DFT results

BEEF-vdW gives Cu substituting for Pt in Nb6PtAg (Pm-3) (1 in 4) a substitution energy of 1.98 eV.